{"formula": "Fe-Co-Pd-Ni compound FeCo2PdNi4", "sg": "P-4m2, #115", "xc": "r²SCAN", "lattice parameter a [Å]": 3.616, "lattice parameter c [Å]": 6.967}
{"formula": "Mo-Ir compound MoIr2", "sg": "Cmcm, #63", "xc": "DFT-LDA", "remark": "doubtful: it includes the strain energy of another functional's geometry", "formation energy [eV per atom]": -0.36}
{"formula": "Ag3MnP2O8", "sg": "P-1, #2", "xc": "AK13", "highest spin magnetic moment among all atomic sites [μB]": 3.849}
{"formula": "(010)-oriented Ga2BiSbO8 surface", "sg": "Cmmm, #65", "case": "10.0 Å film", "xc": "HSE", "ionization potential (IP) [eV]": 8.84}
{"formula": "Cd2SSe", "sg": "I41/amd, #141", "case": "neutral native Cd interstitial (Cd_i), 32-atom cell", "xc": "MS2", "theoretical largest spacing between adjacent energy levels near the Fermi level [eV]": 0.226, "theoretical HOMO-LUMO gap [eV]": 0.000}
{"formula": "monoclinic CoGeO3", "case": "neutral O vacancy (VO) (site 2 of 3), 40-atom cell", "xc": "PBEsol+DMFT", "largest persistent d-electron local moment in the paramagnet [μB]": 2.899, "max. instantaneous d moment [μB]": 2.920}
{"formula": "SrSnS2 (strontium tin sulfide)", "sg": "Pmn21, #31", "case": "(100) surface, 8.3 Å film", "xc": "WC", "remark": "doubtful: it includes the strain energy of another functional's geometry", "E_surf [J m⁻²]": 0.60}
{"formula": "Hf-Pt compound HfPt7", "sg": "I4/mmm, #139", "case": "(100) surface, 5.9 Å film", "xc": "r²SCAN", "E_surf [J m⁻²]": 2.22}
{"formula": "SrMg2Pt", "sg": "Cmcm", "xc": "v2-sregTM", "theoretical band gap E_g [eV]": 0.00}
{"formula": "Sc-Pd-Al compound Sc2Pd3Al", "sg": "P-3m1, #164", "case": "Cd on the Al site (CdAl), 1 in 8", "xc": "r²SCAN+SOC", "D(E) averaged from about 0.4 eV below to about 0.4 eV above E_F [states/eV per atom]": 0.530}
{"formula": "Al3B2As5", "sg": "I-4m2, #119", "case": "Ge on the B site (GeB), 1 in 10", "xc": "PET-OMat-S (machine-learned potential)", "energy of substitution [eV]": -0.51}
{"formula": "Ta4AlC3 (tantalum aluminum carbide)", "sg": "P63/mmc, #194", "case": "Au on the Ta site (AuTa) (6-fold site), 3.12% Au", "xc": "HSE", "D(E) averaged from about 0.4 eV below to about 0.4 eV above E_F [states/eV per atom]": 0.229}
{"formula": "Mg3Y3CuZnAl", "sg": "P-6, #174", "case": "Lu on the Y site (LuY), 1 in 9", "xc": "r²SCAN", "lattice parameter a [Å]": 7.463, "lattice parameter c [Å]": 4.186, "mean dopant–neighbour distance over the 11 closest atoms [Å]": 3.217, "change in average atomic volume [%]": -0.691}
{"formula": "(100)-oriented TiGeO4 surface", "sg": "C2/m, #12", "case": "9.3 Å film", "xc": "r²SCAN", "theoretical lowest direct band-gap energy E_dir [eV]": 2.652}
{"formula": "delafossite PdCoO2", "sg": "R-3m, #166", "case": "Re on the Co site (ReCo), 1 in 7", "xc": "r²SCAN", "D(E) averaged from about 0.4 eV below to about 0.4 eV above E_F [states/eV per atom]": 0.297, "DOS spin polarization near E_F [%]": -11.93, "total spin moment m_s of the cell [μB]": 2.367}
{"formula": "Sc-Ir-Co-Ni compound Sc4IrCoNi2", "sg": "R-3m, #166", "xc": "BLYP", "remark": "doubtful: it includes the strain energy of another functional's geometry", "formation energy [eV per atom]": -0.72}